{"compound": "rhombohedral LaAlO3", "space_group": "R-3c", "system": "Bi on Al's site, net spin 0 μB at charge +2 and 1 μB at charge +1", "method": "HSE06", "remark": "one charge is never the lowest (negative U)", "transition level above valence band (+2/+1) [eV]": 3.05, "transition level below conduction band (+2/+1) [eV]": 2.42}